Computed values

## HfTiN2 in R-3m, Se substituting for N, 1 in 14
r2SCAN results
lattice constant a: 3.175 Å
lattice constant c: 15.39 Å
mean distance from the doped site to its 6 nearest neighbours: 2.488 Å
change in volume per atom: 5.521 %

## Zr2ZnAl in I4/mmm
r2SCAN results
lattice constant a: 4.350 Å
lattice constant c: 7.949 Å

## ordered Ge0.375Si0.625 in I-42m, tin replacing germanium (Sn(Ge)) (site 1 of 2), 1 of 24 replaced
r2SCAN results
lattice constant a: 5.535 Å
lattice constant c: 11.06 Å
mean distance from the doped site to its 4 nearest neighbours: 2.546 Å
change in volume per atom: 0.783 %

## MgAgAs-type TiPtGe, molybdenum replacing platinum (Mo(Pt)), 1 of 8 replaced
r2SCAN results
lattice constant a: 5.969 Å
mean distance from the doped site to its 8 nearest neighbours: 2.583 Å
change in volume per atom: 1.124 %

## LaY2In3 in P4/mmm, germanium replacing indium (Ge(In)) (14-fold site), 1 of 12 replaced
r2SCAN results
lattice constant a: 3.792 Å
lattice constant c: 11.52 Å
mean distance from the doped site to its 14 nearest neighbours: 3.426 Å
change in volume per atom: -1.015 %

## Sr3Sn12PSe14 in C2
r2SCAN results
lattice constant a: 7.401 Å
lattice constant b: 21.68 Å
lattice constant c: 10.44 Å

## Cd4SSe2Te in R3m
r2SCAN results
lattice constant a: 4.367 Å
lattice constant c: 42.86 Å

## CaMg2Zn9 in C2/m
r2SCAN results
lattice constant a: 9.066 Å
lattice constant b: 5.216 Å
lattice constant c: 8.874 Å

## Co2PdNi5 in Pbam
PBEsol results
lattice constant a: 5.008 Å
lattice constant b: 9.984 Å
lattice constant c: 3.519 Å

## Au in C2/m
r2SCAN results
lattice constant a: 5.004 Å
lattice constant b: 2.896 Å
lattice constant c: 7.468 Å

## h-W2N3, fluorine replacing nitrogen (F(N)) (6-fold site), 4.17% F substitution
r²SCAN+D3(BJ) results
lattice constant a: 2.898 Å
lattice constant c: 15.53 Å
mean distance from the doped site to its 6 nearest neighbours: 2.320 Å
change in volume per atom: 1.382 %

## CdZn5SSe5 in P3m1
r2SCAN results
lattice constant a: 4.022 Å
lattice constant c: 19.86 Å

## AgAlSSe in I212121
r2SCAN results
lattice constant a: 5.764 Å
lattice constant b: 5.959 Å
lattice constant c: 10.63 Å

## orthorhombic BeSiN2, magnesium replacing silicon (Mg(Si)), 1 of 16 replaced
r2SCAN results
lattice constant a: 4.995 Å
lattice constant b: 5.767 Å
lattice constant c: 4.687 Å
mean distance from the doped site to its 4 nearest neighbours: 1.988 Å
change in volume per atom: 1.249 %

## chalcopyrite CdSiAs2 in I-42d, Tl substituting for Cd, 12.5% Tl
r2SCAN results
lattice constant a: 5.970 Å
lattice constant c: 10.90 Å
mean distance from the doped site to its 4 nearest neighbours: 2.765 Å
change in volume per atom: 1.361 %

## AlBAs2 in P1, sulfur replacing arsenic (S(As)) (site 6 of 6), 1 of 24 replaced
r2SCAN results
lattice constant a: 3.705 Å
lattice constant b: 6.511 Å
lattice constant c: 9.659 Å
mean distance from the doped site to its 4 nearest neighbours: 2.474 Å
change in volume per atom: 0.367 %